First-principles data

* gallium arsenide (F-43m, no. 216), perfect dislocation of pure screw character, Burgers vector 1/2⟨110⟩, line along ⟨110⟩, core structure: shuffle set, in the middle of a six-membered ring, dipole array with cores 20 Å apart: r²SCAN (remark: not checked against measurements) E_core (rc = b) 0.451 eV/Å, total dislocation energy per unit length, core plus elastic 0.838 eV/Å, pre-logarithmic factor of the dislocation elastic energy 0.358 eV/Å, dislocation excess volume per unit length 1.5 Å³/Å